Computed values

Calculations on rhombohedral RhCoBr6 [R-3] with PBEsol yield a near-Fermi-level density of states (DOS, window half-width ≈ 0.2 eV) of 1.044 states/eV per atom, a spin polarisation near the Fermi level of -27.48 % and a maximum local spin moment of 2.289 μB.
With PBEsol, we obtain for orthorhombic NiVHf2Si4 [Pmm2] a near-Fermi-level density of states (DOS, window half-width ≈ 0.2 eV) of 0.528 states/eV per atom.